Compound, Symmetry, Method, Theoretical TB-mBJ direct–fundamental bandgap difference ΔEg [eV]
monoclinic Rb5Sc3Sb2Se10, C2/m, mBJ, 0.00
CuIn5Po8, P-42m, mBJ, 0.00
hexagonal CsCuSe, P63/mmc, mBJ, 0.07
orthorhombic Rb2PdSb2, Cmcm, mBJ, 0.14
TlAuSe, Pmma, mBJ, 0.75
rhombohedral Na2MgSc2S5, R3m, mBJ, 0.48
rhombohedral W2Te3Se, R3m, mBJ, 0.03
orthorhombic KNaV2N4, Pmma, mBJ, 0.00
trigonal Li2ThN2, P-3m1, mBJ, 0.13
hexagonal LiBa4AsSe3, P63/mmc, mBJ, 0.29
monoclinic Cd2AsP3, Pc, mBJ, 0.29
monoclinic BaSrP2Se6, P21, mBJ, 0.01
orthorhombic BaTeSe, Ima2, mBJ, 0.67
tetragonal AgIn5Po8, P-42m, mBJ, 0.07
LiBO2, Pna21, mBJ, 0.26
tetragonal KTlTe2, I4/mcm, mBJ, 0.29
tetragonal Bi2ZnO6, P42/mnm, mBJ, 0.35